Calculated properties

When Mn$_3$Pt$_7$ (C2/m) is calculated with r2SCAN, the mean Bader charge (Mn) is 1.07 e and the mean Bader charge (Pt) is -0.46 e. When Fe$_9$O$_{10}$ (P$\bar{1}$) is calculated with r2SCAN+U, the mean Bader charge (Fe) is 1.53 e and the mean Bader charge (O) is -1.38 e. When La$_3$Ni$_4$ (Cmcm) is calculated with r2SCAN, the mean Bader charge (La) is 1.10 e and the mean Bader charge (Ni) is -0.83 e. We ran r2SCAN+rVV10 on CsRb2TlBr4 (P2/m) and found that its mean Bader charge (Cs) is 0.82 e, its mean Bader charge (Rb) is 0.84 e, its mean Bader charge (Tl) is 0.68 e and its mean Bader charge (Br) is -0.80 e. We ran r2SCAN+rVV10 on BaPdSb (I4$_1$md) and found that its mean Bader charge (Ba) is 1.30 e, its mean Bader charge (Pd) is -0.71 e and its mean Bader charge (Sb) is -0.59 e. We ran r2SCAN+U on RbNp$_2$F$_8$ (C2/m) and found that its mean Bader charge (Rb) is 0.92 e, its mean Bader charge (Np) is 2.65 e and its mean Bader charge (F) is -0.78 e. When K$_2$InCl$_5$·H$_2$O (Pnma) is calculated with r2SCAN, the mean Bader charge (K) is 0.89 e, the mean Bader charge (In) is 1.80 e, the mean Bader charge (O) is -1.25 e, the mean Bader charge (H) is 0.63 e and the mean Bader charge (Cl) is -0.72 e. When LaTaN$_2$ (R$\bar{3}$m) is calculated with r2SCAN, the mean Bader charge (La) is 1.30 e, the mean Bader charge (Ta) is 2.28 e and the mean Bader charge (N) is -1.79 e. We ran r2SCAN on Rb$_2$TiF$_8$ (C2/m) and found that its mean Bader charge (Rb) is 0.93 e, its mean Bader charge (Ti) is 2.53 e and its mean Bader charge (F) is -0.55 e. We ran r2SCAN+rVV10 on LiCeCl$_5$ (C2/c) and found that its mean Bader charge (Li) is 0.91 e, its mean Bader charge (Ce) is 2.23 e and its mean Bader charge (Cl) is -0.63 e. We ran r2SCAN on YScZn$_2$Sn$_2$ (P6$_3$/mmc) and found that its mean Bader charge (Y) is 1.58 e, its mean Bader charge (Sc) is 1.49 e, its mean Bader charge (Zn) is -0.42 e and its mean Bader charge (Sn) is -1.11 e. We ran r2SCAN on Ca$_2$PdAl$_3$ (R$\bar{3}$m) and found that its mean Bader charge (Ca) is 1.30 e, its mean Bader charge (Pd) is -1.88 e and its mean Bader charge (Al) is -0.24 e. We ran r2SCAN on Fe5Pd5Pt2 (C2/m) and found that its mean Bader charge (Fe) is 0.67 e, its mean Bader charge (Pd) is -0.35 e and its mean Bader charge (Pt) is -0.79 e. We ran r2SCAN on Sc$_6$MgNi$_5$ (Cmmm) and found that its mean Bader charge (Sc) is 1.42 e, its mean Bader charge (Mg) is 1.20 e and its mean Bader charge (Ni) is -1.94 e. When Ca4In3Al (P4/mmm) is calculated with r2SCAN, the mean Bader charge (Ca) is 1.30 e, the mean Bader charge (In) is -1.29 e and the mean Bader charge (Al) is -1.31 e. We ran r2SCAN+rVV10 on K$_2$AgBaBr$_5$ (Cmc2$_1$) and found that its mean Bader charge (K) is 0.86 e, its mean Bader charge (Ag) is 0.44 e, its mean Bader charge (Ba) is 1.54 e and its mean Bader charge (Br) is -0.74 e. When Cs2NaSbCl6 double perovskite (Fm-3m) is calculated with r2SCAN+rVV10, the mean Bader charge (Cs) is 0.89 e, the mean Bader charge (Na) is 0.88 e, the mean Bader charge (Sb) is 1.72 e and the mean Bader charge (Cl) is -0.73 e. We ran r2SCAN on Y$_9$Mg$_4$Ru (P6$_3$/mmc) and found that its mean Bader charge (Mg) is -0.81 e and its mean Bader charge (Ru) is -3.20 e. We ran r2SCAN on PrCo4B4 (P4_2/n, no. 86) and found that its mean Bader charge (Pr) is 1.64 e, its mean Bader charge (Co) is 0.00 e and its mean Bader charge (B) is -0.41 e. We ran r2SCAN on Sc5MgIr6 (Immm) and found that its mean Bader charge (Sc) is 1.62 e, its mean Bader charge (Mg) is 1.62 e and its mean Bader charge (Ir) is -1.62 e. We ran r2SCAN+rVV10 on Rb5LiSb2 (P63/mmc) and found that its mean Bader charge (Rb) is 0.69 e, its mean Bader charge (Li) is 0.84 e and its mean Bader charge (Sb) is -2.15 e. We ran r2SCAN+rVV10 on (NH$_3$)$_2$·H$_2$O (P2$_1$/c) and found that its mean Bader charge (N) is -1.19 e, its mean Bader charge (H) is 0.46 e and its mean Bader charge (O) is -1.31 e. When Mn3N4 (Pnma) is calculated with r2SCAN, the mean Bader charge (Mn) is 1.63 e and the mean Bader charge (N) is -1.22 e. When L12 Zr$_3$In is calculated with r2SCAN, the mean Bader charge (Zr) is 0.50 e and the mean Bader charge (In) is -1.49 e.